Simulation summary

a free-standing (11-20) film of 8 cation layers cut from hexagonal (P-3m1) La2O3 (indexed on a 3.9 × 3.9 × 6.1 Å cell, with 2 HF taken up on each face per 41 Å² cell) was studied in HSE06 on r2SCAN+rVV10 geometries (remark: not checked against measurements), where its surface energy per unit area (mean of both faces, relative to the crystal and free HF at 0 K) equals -0.79 J/m^2, its relative energy with respect to bulk hexagonal P-3m1 and gas-phase HF at 0 K equals -254.7 meV per cation and its ΔE per adsorbed HF with respect to the clean film (negative when adsorption is favored) equals -2.364 eV.
The (Al_Zn + Ag_Zn) complex in wurtzite ZnO (charge +1, C1 symmetry, local vibrational mode: the 8th highest of 8, in a phonon gap) was studied in DFT (r2SCAN) (remark: its lab check passed, but had no case like this), where its harmonic vibrational frequency equals 287 cm^-1 and its ¹⁸O-labelled mode wavenumber in the harmonic approximation (label replacing one ¹⁶O at 1.75 Å from the Al of the defect) equals 281 cm^-1.
Within r2SCAN on HSE06 geometries, the (V_O + Nb_Zr) complex in monoclinic ZrO2 [P21/c] (charge -2, spin 1/2, on the O site with 4 Zr at a mean 2.21 Å, about C1 symmetry, nucleus: Zr with 7 O at 2.05 to 2.28 Å, 3.47 Å from the atom with the most spin) (remark: not checked against measurements) is found to have an e²qQ/h (⁹¹Zr) of -17.4 MHz.
Within DD-PBE0 on r2SCAN geometries, an extra Ir atom in amorphous Ta3N5 (Fermi level at mid-gap) (remark: not checked against measurements; a learned potential made the glass) is found to have a charge state with the lowest formation energy of 3 e.
Within hybrid DFT (HSE06), interstitial W in zinc-blende SiGe [F-43m] (an ordered alloy, charge +1, spin 1/2, about C3v symmetry, nucleus: Si with 4 Ge at 2.39 to 2.40 Å, 4.62 Å from the atom with the most spin, mean of 3 alike) (remark: sensitive to the k-mesh) is found to have a spin-up minus spin-down electron count in the atom's Voronoi cell of 0.003 electrons, a s-projected spin magnetization within the atom's PAW sphere of 0.001 electrons and a Np↑ − Np↓ in the atom's PAW sphere of 0.001 electrons.
A freestanding 2.93 nm thick membrane with (001) surface orientation, made of TaAs (tantalum arsenide) [I41md] (20 atomic planes, different top and bottom terminations (top: Ta), 300 K, current flow in the better-conducting in-plane ⟨100⟩ direction) was studied in RPBE on rescaled r2SCAN geometries (remark: not checked against measurements), where its ballistic Landauer conductance per unit width at μ − EF = -0.2 eV equals 11.7 G₀/nm, its ballistic Landauer conductance per unit width at μ − EF = -0.1 eV equals 10.6 G₀/nm, its ballistic Landauer conductance per unit width at μ − EF = +0.1 eV equals 5.80 G₀/nm and its ballistic Landauer conductance per unit width at μ − EF = +0.2 eV equals 5.69 G₀/nm.
Si on Hf's site next to Ta on Hf's site in HfZrO4 [Pc] (polar orthorhombic phase, Hf and Zr in alternate (001) planes, charge 0, spin 1/2, about C1 symmetry, nucleus: O with 2 Zr at 2.08 to 2.13 Å and 1 Ta at 2.14 Å, 2.14 Å from the atom with the most spin) was studied in PBEsol on HSE06 geometries (remark: this charge is never the stable one), where its a_iso(¹⁷O) equals 2.06 MHz, its ¹⁷O anisotropic HFCC A_aniso (A∥ = A_iso + 2A_aniso) equals -3.74 MHz, its ¹⁷O quadrupolar coupling constant CQ equals 0.88 MHz and its spin-up minus spin-down electron count in the atom's Voronoi cell equals 0.040 electrons.
As_i in zinc-blende BP [F-43m] (charge state +1, free-carrier scattering neglected, defect concentration 1 × 10²⁰ cm⁻³) was studied in PBEsol (partly with r2SCAN force constants) + T-matrix and Boltzmann transport (remark: the same calculation in r2SCAN missed its lab check on dopants that give free carriers; from a small supercell, whose images affect the defect strongly), where its ⟨τph-def⁻¹⟩ at 1.5 THz (IFC perturbation only) equals 0.24 ns⁻¹, its ⟨τph-def⁻¹⟩ at 2 THz (IFC perturbation only) equals 0.84 ns⁻¹, its ⟨τph-def⁻¹⟩ at 3 THz (IFC perturbation only) equals 6.7 ns⁻¹, its ⟨τph-def⁻¹⟩ at 4 THz (IFC perturbation only) equals 66 ns⁻¹, its ⟨τph-def⁻¹⟩ at 6 THz (IFC perturbation only) equals 160 ns⁻¹ and its ⟨τph-def⁻¹⟩ at 8 THz (IFC perturbation only) equals 120 ns⁻¹.
Within r2SCAN+rVV10, Zn and Si co-doped wurtzite Al0.75Sc0.25N (4.17% and 4.17% of cation sites, respectively) (zero stress, single Al32Sc12Si2Zn2N48 SQS, homogeneous polarization switching via the nonpolar h-BN-like phase) (remark: not checked against measurements) is found to have a polarization switching barrier of 133.0 meV per formula unit, a relative energy of the reversed state (initial state = 0, dopants not redistributed) of 6.2 meV per formula unit and a ½ΔP on switching, c-axis component of 117.5 μC/cm².
Within DFT (r2SCAN), a Ga atom (neighbours O at 1.83, 1.86, 1.88 and 1.91 Å; nearest metal Ga at 2.84 Å; 2.13 Å from the defect) at an O vacancy (charge +2; the missing O was bonded to 1 Ga and 2 Zn; nearest metals Zn at 2.1 Å, Ga at 2.1 Å, Zn at 2.9 Å, In at 2.9 Å and Ga at 3.1 Å) in amorphous InGaZnO4 quenched at 3 K/ps (remark: such values missed their lab check; a learned potential made the glass; includes a lasting rearrangement of the glass) is found to have a nuclear quadrupole coupling constant C_Q of ⁷¹Ga of 30.2 MHz and an EFG tensor asymmetry of 0.42.
The (Ti_Al + Ca_Al) complex in wurtzite AlN [P63mc] (charge -1, spin 1/2, about Cs symmetry, nucleus: Ti with 4 N at 1.90 to 2.05 Å, part of the defect and with the most spin) was studied in hybrid DFT (HSE06) (remark: not checked against measurements), where its quadrupole coupling constant eQV_zz/h for titanium-47 equals 27.5 MHz and its asymmetry parameter of the electric-field-gradient (EFG) tensor equals 0.68.
Within DFT (r2SCAN), Na on Zn's site next to interstitial H in zinc-blende ZnS [F-43m] (charge 0, atom: Zn with 4 S at 2.28 to 2.40 Å and 1 Na at 2.84 Å, 2.8 Å from the defect) (remark: leaves out electrons in basins with no nucleus) is found to have a ground-state Bader charge of Zn of 0.91 e and a Zn Bader charge variation ΔQ with respect to the perfect lattice of -0.03 e.
Within optB88-vdW//rev-vdW-DF2, H2O* → OH* + H* on Cp-precovered Rh(211) (1.7 Cp/nm²) (in-plane cell area 1.78 nm²) (remark: the same calculation in rev-vdW-DF2 missed its lab check on clean surfaces' barriers; the search may have missed a lower arrangement of the layer; the clean surface's cell may differ in width) is found to have a coverage-induced shift of the transition-state energy from its clean-surface value, both relative to the gas phase of 0.04 eV.
O vacancy in amorphous In–Sn–O with a cation ratio In:Sn of 5:1 (5-site average, 2 In + 1 Sn around O) was studied in hybrid DFT (HSE06) (remark: a learned potential made the glass; not checked against measurements; the RPA puts such levels lower in energy; some of its traps are shallow in r2SCAN, and may ionise in a larger cell; leaves out sites that trap nothing; at some sites another trap is over 1 eV lower), where its E_CBM - E(0/2+) equals -0.66 eV.
a short-circuited TaN(111)/Al0.86Sc0.14N(0001)/TaN(111) capacitor with a wurtzite film and Ta-terminated electrodes (thickness = 8 cation planes, lower-concentration cation in ordered zigzag chains, misfit strain applied to the rock-salt TaN electrodes, abrupt interfaces and a single domain assumed) was studied in PBEsol on r2SCAN+rVV10 geometries (remark: the same calculation in HSE06 missed its lab check; an electrode reconstructed), where its electron Schottky barrier height with polarization pointing away from the interface equals 1.51 eV, its electron barrier height for polarization directed toward the interface equals 1.68 eV, its p-type SBH (polarization away from the interface) equals 1.85 eV and its hole barrier Φh at the interface with positive bound polarization charge equals 1.68 eV.
Interstitial C in Ti2AlN [P63/mmc] (C takes a site of N and pushes that atom out, under 1 bar each of CH4 and H2, if no compound forms) was studied in DFT (r2SCAN) (remark: not checked against measurements; the lowest interstitial has a host atom off its site, which may take a high barrier to reach; in the undisturbed crystal it would dissolve less, bind to vacancies more strongly and perhaps move faster; beyond the dilute limit, so only a formal value), where its base-10 logarithm of the solid solubility of carbon at 800 °C in atoms per matrix atom equals -0.6.